Computed values

When RuRhCo6 intermetallic [Pmm2] ((001)-plane biaxial strain: -2%) is calculated with DFT-PBEsol, the a is 2.499 Å, the lattice parameter b is 7.830 Å, the unit-cell edge length c is 4.485 Å, the D_calc is 10.55 g/cm^3, the mean NN distance is 2.412 Å and the minimum distance from Rh to its nearest neighbors is 2.499 Å. When strontium molybdenum sulfide (Sr3MoS6) [P2_1/c] is calculated with DFT (r2SCAN), the hole effective mass (harmonic mean over directions) is 0.404 mₑ. When Sr4Cd5La intermetallic [P4/mmm] is calculated with DFT-PBEsol, the mean atomic volume is 30.9 Å^3/atom. When magnesium tin oxide (Mg2SnO4) [P-3m1] is calculated with DFT-PBEsol, the electron effective mass is 0.31 mₑ. We ran mTASK on W2Pt2S6TeSe [Cm] and found that its mean density of states in a window of roughly ±0.4 eV centred on EF is 0.265 states/eV per atom. When BaBiO3 [Pm-3m] (at 4 GPa) is calculated with DFT (r2SCAN), the a is 4.330 Å, the D_calc is 8.065 g/cm^3, the mean NN distance is 2.344 Å, the minimum distance from O to its nearest neighbors is 2.165 Å, the longest O–X distance (X = first-shell neighbor) is 2.165 Å and the volume change is -3.019 %. As measured, BaBiO3 (orthorhombic) at ambient pressure has a density of 7.88 g/cm³. When LuCuSSe [C2/m] is calculated with DFT-PBEsol, the formation energy is -1.28 eV per atom. We ran DFT (r2SCAN) on LaMoAl4 intermetallic [Pmma] (lattice parameters set to LaFeAl4 values) and found that its mean NN distance is 2.614 Å and its average Mo-site bond length (8 nearest neighbors) is 2.592 Å. We ran HISS on Ni3In intermetallic [Pm-3m] (strained +1.8% in shear between [110] and [001]) and found that its magnetization M is 0.61 μ_B/atom. When Zn6Hg2S6TeSe [Imm2] ((001)-plane biaxial strain: -1.6%) is calculated with DFT (r2SCAN), the calculated band-gap energy is 1.00 eV. When tin selenide (SnSe2) [I4/mcm] is calculated with rVV10, the formation energy is -0.25 eV per atom. In experiments on SnSe2 (P-3m1), the formation enthalpy is -124.7 kJ/mol (298 K). We ran DFT-PBEsol on hafnium tin oxide (HfSnO4) [Pmn2_1] (ε_[001] = +1%, uniaxial) and found that its mean atomic volume is 12.4 Å^3/atom. When BaSrLaBiO6 [Cm] (on the lattice of BaSrLaTaO6) is calculated with DFT-PBEsol, the electron effective mass is 0.46 mₑ. When MoPO5 [C2/c] (under 6 GPa) is calculated with N12, the magnetization M is 0.14 μ_B/atom. When In8P3Sb5 [P3m1] is calculated with PET-OMAD-S (machine-learned potential) (remark: without LO-TO splitting), the highest Γ-point phonon frequency is 303 1/cm. When tetragonal scheelite BiVO4 [I4_1/a] (ε_[001] = -3%, uniaxial) is calculated with DFT-PBEsol, the electron effective mass is 1.06 mₑ. When LaLuV2O8 [I-4m2] (-2.4% biaxial strain in the (100) plane, other dimensions held) is calculated with hybrid DFT (HSE06), the calculated smallest direct gap is 4.591 eV. We ran DFT (r2SCAN) on Ca4Hf3TiO11 [Pm] and found that its mean atomic volume is 13.3 Å^3/atom. When strontium palladium iodide (Sr2PdI) [P2_1/m] is calculated with PET-OMat-S (machine-learned potential), the lowest optical-branch frequency at the BZ center (negative for an imaginary mode) is 46.50 1/cm. We ran DFT (LDA) on Pt5Au intermetallic [Cmmm] and found that its mean density of states in a window of roughly ±0.2 eV centred on EF is 1.450 states/eV per atom. When Na2CdBr4 [Cmmm] (-2.25% uniaxial strain along [001], other dimensions held) is calculated with DFT-PBEsol (remark: doubtful), the hole effective mass (harmonic mean over directions) is 1.519 mₑ. We ran DFT (r2SCAN) on In4AlP4Sb [Imm2] and found that its lowest photon energy hν with α ≥ 10 μm⁻¹ is 2.296 eV, its optical reflectance for 589 nm light is 32.64 %, its RI at 589 nm is 3.630, its RI at 193 nm is 1.254 and its absorption index k at 193 nm is 2.484. We ran DFT-PBEsol on Ga5Al3N5As3 [Pm] and found that its mean atomic volume is 15.1 Å^3/atom. We ran WC on potassium nickel lead oxide (K2NiPbO4) [P2/m] (ferromagnetic) and found that its calculated band-gap energy is 0.39 eV. We ran MACE-MPA-0 (machine-learned potential) on CdGa4Sb4S [R3m] (ε_[11-20] = +0.8%, uniaxial) and found that its energy difference ΔE with respect to the unstrained lattice is 0.351 meV/atom and its uniaxial stress σ (positive in tension) is 0.482 GPa. We ran DFT (r2SCAN) on yttrium manganese germanide (YMnGe2) [Cmcm] (remark: not the ground state; doubtful; without LO-TO splitting) and found that its highest Γ-point phonon frequency is 318 1/cm. We ran SG4 on bismuth telluride (Bi10Te3) [R-3m] (remark: doubtful: it includes the strain energy of another functional's geometry) and found that its formation energy is -0.07 eV per atom. We ran PET-MAD-S 1.6 (machine-learned potential) on Al3B4N7 [R3m] (ε_[11-20] = +1%, uniaxial) and found that its energy difference ΔE with respect to the unstrained lattice is 0.990 meV/atom and its uniaxial stress σ (positive in tension) is 4.021 GPa. We ran hybrid DFT (HSE06) on strontium nickel oxide (SrNi3O4) [P4/mmm] (remark: doubtful) and found that its calculated smallest direct gap is 1.176 eV. We ran DFT-PBEsol on gold rhodium oxide (AuRhO2) [P6_3/mmc] (remark: without LO-TO splitting) and found that its highest Γ-point phonon frequency is 624 1/cm. When sodium tin iodide (Na2SnI4) [Cmmm] is calculated with DFT-PBEsol, the D_calc is 4.287 g/cm^3, the mean NN distance is 3.174 Å, the a is 9.041 Å, the lattice parameter b is 12.81 Å, the unit-cell edge length c is 4.495 Å and the mean first-shell distance ⟨R⟩ for the I site is 3.185 Å. When tin platinum sulfide (SnPt3S8) [C2/m] (lattice parameters set to SnPt3Se8 values) is calculated with r2SCAN+rVV10, the calculated smallest direct gap is 1.360 eV.